Simulation summary

Calculations on L12 NbIr3 (under biaxial strain of +2.25% in the (001) plane, other dimensions fixed) with DFT (r2SCAN) yield a DOS within ~0.2 eV of EF of 0.372 states/eV per atom, an average vF of 6.194 10⁵ m/s, a strain-induced change in total energy of 34.57 meV/atom and an avg. in-plane stress (+ = tension) of 15.65 GPa.
With rVV10, we obtain for NbF4 (I4/mmm) (+2% uniaxial strain along [100], other dimensions held) (remark: without LO-TO splitting) a highest-frequency Γ mode without LO–TO splitting of 598 cm⁻¹.
With DFT (r2SCAN), we obtain for Sr5MgSe5S (Cm, monoclinic) a static dielectric constant of 18.
As measured, MgSe (F-43m) has a band gap of 4.05 eV (zinc blende, 300 K). With HSE12, we obtain for zincblende magnesium selenide a calculated band-gap energy of 4.0 eV.
Calculations on Cu2HgIn2Se5 (Cm) with DFT-PBEsol yield a Voigt–Reuss–Hill shear modulus of 20.43 GPa, a Hill-averaged Young's modulus of 55.05 GPa, a Poisson's ratio from the Hill-averaged bulk and shear moduli of 0.348, an isotropic aggregate VP of 3.716 km s⁻¹, a polycrystalline transverse sound velocity of 1.796 km s⁻¹ and a Debye characteristic temperature from elastic data of 205.6 K.
Calculations on InGa3N4 (Amm2) (+2% biaxial strain in the (001) plane, other dimensions held) with GFN1-xTB (tight binding) yield a strain-induced change in total energy of 6.920 meV/atom and an avg. in-plane stress (+ = tension) of 3.803 GPa.
With DFT (LDA), we obtain for KAgZrF6 (P312) a ⟨ε∞⟩ of 2.195, a directionally averaged long-wavelength refractive index of 1.482 and a birefringence Δn (ne − no) of -0.087.
With WC, we obtain for Sc6TaVO2 (Fm-3m, cubic) a net spin moment of 0.3 μB/atom.